First-principles data

## BaCuLuSe3 (Cmcm)
r²SCAN results
reaction energy ΔE_rxn for decomposition releasing Se(s): 1.15 eV per Se atom
weight loss as selenium in the first decomposition step: 6.4 %

## sulvanite-type Cu3Se4V
r2SCAN+rVV10 results
reaction energy ΔE_rxn for decomposition releasing Se(s): 0.72 eV per Se atom
weight loss as selenium in the first decomposition step: 37.8 %

## CuScSe2 (P3m1)
r2SCAN+rVV10 results
remark: the crystal is unstable
reaction energy ΔE_rxn for decomposition releasing Se(s): 0.37 eV per Se atom

## cubic Na3PSe4 (I-43m)
r2SCAN+rVV10 results
reaction energy ΔE_rxn for decomposition releasing Se(s): 0.58 eV per Se atom
weight loss as selenium in the first decomposition step: 9.5 %

## sulvanite-type Cu3TaSe4 (P-43m)
r²SCAN results
reaction energy ΔE_rxn for decomposition releasing Se(s): 0.99 eV per Se atom
weight loss as selenium in the first decomposition step: 23.0 %

## NaPSe5Th3 (Pmn2_1)
r2SCAN+rVV10 results
remark: the crystal is unstable
reaction energy ΔE_rxn for decomposition releasing Se(s): 0.73 eV per Se atom

## CuHfKSe3 (P2_1/m)
r2SCAN+rVV10 results
reaction energy ΔE_rxn for decomposition releasing Se(s): 1.37 eV per Se atom
weight loss as selenium in the first decomposition step: 5.1 %